First-principles data

Task: estimate the harmonic transition-state theory on rev-vdW-DF2 result for CO₂ dissociation to CO + O on Ru(0001) with 9.8 preadsorbed CO per nm² (slab cell with a surface area of 1.02 nm²) (remark: this method missed its lab check on clean surfaces' barriers; the barrier may be too high, as the path starts above the reactants' lowest state; any barrier to entering the layer is left out).
Answer: log10 of the reactive sticking probability at 300 °C, assuming no blocking by the layer -5.3

Task: estimate the harmonic transition-state theory on rev-vdW-DF2 result for the surface reaction HCOOH_ads → HCOO_ads + H_ads on Mo(110) with 8.9 × 10¹⁴ cm⁻² of preadsorbed Cl (slab cell with a surface area of 1.12 nm²) (remark: this method missed its lab check on clean surfaces' barriers; the layer rearranges into a higher form than its reference, and a lower one may exist; any barrier to entering the layer is left out).
Answer: log10 of the reactive sticking probability at 300 °C, assuming no blocking by the layer -5.8

Task: estimate the harmonic transition-state theory on RPBE//rev-vdW-DF2 result for the reaction Ir(MeCp)(chd)* → Ir(cyclo[CH2CHCHCHCHCH])(MeCp)* + H* on Ir(111) precovered with 3.7 NH per nm² (1.61 nm² cell, chd: 1,3-cyclohexadiene) (remark: the barrier may be too high, as the path starts above the reactants' lowest state; the layer rearranges into a higher form than its reference, and a lower one may exist; the search may have missed a lower arrangement of the layer; may be too fast, as any rise to the separated fragments isn't counted).
Answer: log10 of the reactive sticking probability at 300 °C, assuming no blocking by the layer -22.0